At the r²SCAN level, a Ru-for-Fe substitution (RuFe) (next to 8 Al) in Fe4GaAl3 in Pmmm, #47 (on 1 of 16 sublattice sites) (remark: doubtful: it includes the strain energy of another functional's geometry) shows a substitution energy of -1.04 eV.
At the r2SCAN+D3(BJ)-ATM level, an As-for-S substitution (AsS) (site 6 of 7) in TiMo3S7Se in Pm, #6 (on 1 of 28 sublattice sites) shows a substitution energy of 2.28 eV.
According to mBEEF, a Pb-for-In substitution (PbIn) (10-fold site) in Au6AgIn2Sb in Cm, #8 (on 1 of 6 sublattice sites) (remark: doubtful: it includes the strain energy of another functional's geometry) has a substitution energy of 0.61 eV.
At the r²SCAN level, Te substituting for Se in YTlSSe in P63mc (1 in 8) shows a substitution energy of 0.86 eV.
At the rVV10 level, a Sb-for-S substitution (SbS) in 1T-NbS2 in P-3m1, #164 (on 1 of 18 sublattice sites) shows a substitution energy of 1.97 eV.
According to r²SCAN, a Mg-for-Sr substitution (MgSr) (4-fold site) in SrHfO3 in Cmcm, #63 (on 1 of 8 sublattice sites) has a substitution energy of 2.21 eV.
At the r2SCAN+D3(BJ)-ATM level, an O-for-N substitution (ON) (site 1 of 2) in CaSiN2 in Pna21, #33 (on 1 of 16 sublattice sites) shows a substitution energy of -0.51 eV.
At the r2SCAN+SOC level, Bi substituting for Sn in La5Ir2Sn in Fmmm (1 in 4) shows a substitution energy of -0.37 eV.
According to AM05, a Pb-for-Au substitution (PbAu) in Au3NbTe4 in P-43m, #215 (on 1 of 12 sublattice sites) has a substitution energy of 0.84 eV.
At the GGA-PBEsol level, a Zr-for-Nb substitution (Zr_Nb) in NbVO5 in Pnma, #62 (on 1 of 4 sublattice sites) shows a substitution energy of 0.37 eV.
According to HSE, a Re-for-In substitution (ReIn) in A15 Nb3In (on 1 of 8 sublattice sites) (remark: doubtful) has a substitution energy of -1.23 eV.
According to PET-OMAD-S (machine-learned potential), a Si-for-As substitution (SiAs) (next to 6 Hf) in Hf3ZrBi2As2 in P3m1, #156 (on 1 of 8 sublattice sites) has a substitution energy of 0.44 eV.
According to GGA-PBEsol, a Te-for-S substitution (TeS) (next to 3 Hf and 3 Sc) in Sc3HfC2S2 in P3m1, #156 (on 1 of 8 sublattice sites) has a substitution energy of 2.75 eV.
At the TM level, Pd substituting for Ni in NiZnAs in F-43m (1 in 8) shows a substitution energy of 0.09 eV.
According to PET-OMat-S (machine-learned potential), a Mo-for-Ta substitution (MoTa) in TaCr2 in Fd-3m, #227 (on 1 of 8 sublattice sites) has a substitution energy of 0.80 eV.
According to PET-OMAD-S (machine-learned potential), a vanadium-for-Nb substitution (next to 12 Cr, 3 Nb and 1 W) in Nb3WCr8 in P3m1, #156 (on 1 of 9 sublattice sites) has a substitution energy of 0.17 eV.
According to GGA-PBEsol, a Pt-for-Ni substitution (PtNi) in RhNiSi2 in P4mm, #99 (on 1 of 8 sublattice sites) has a substitution energy of -0.21 eV.
According to HSE, a Sn-for-Ga substitution (SnGa) (site 1 of 3) in Sr2Au3CuGa4 in C222, #21 (on 1 of 12 sublattice sites) (remark: doubtful: it includes the strain energy of another functional's geometry) has a substitution energy of 0.04 eV.
At the r²SCAN level, a Hf-for-Ni substitution (HfNi) in Ni2B in I4/mcm, #140 (on 1 of 16 sublattice sites) shows a substitution energy of -0.01 eV.
According to PET-OMAD-S (machine-learned potential), an Au-for-Mg substitution (AuMg) in MgHg3S4 in P-43m, #215 (on 1 of 4 sublattice sites) has a substitution energy of 3.45 eV.
At the AM05 level, Cd substituting for Zn (12-fold site) in YPd4Zn8 in C2/m (1 in 16) (remark: doubtful: it includes the strain energy of another functional's geometry) shows a substitution energy of 0.48 eV.
According to MS0, a Nb-for-Hf substitution (NbHf) (3-fold site) in Hf3C2Si in P63/mmc, #194 (on 1 of 18 sublattice sites) (remark: doubtful: it includes the strain energy of another functional's geometry) has a substitution energy of 0.65 eV.
According to HSE, a Bi-for-Y substitution (BiY) in Y2Pd9Te in P4/mmm, #123 (on 1 of 4 sublattice sites) (remark: doubtful: it includes the strain energy of another functional's geometry) has a substitution energy of 2.58 eV.
According to LDA, a Cl-for-Se substitution (ClSe) in Sc5Se4S in I4/m, #87 (on 1 of 12 sublattice sites) (remark: doubtful: it includes the strain energy of another functional's geometry) has a substitution energy of 0.59 eV.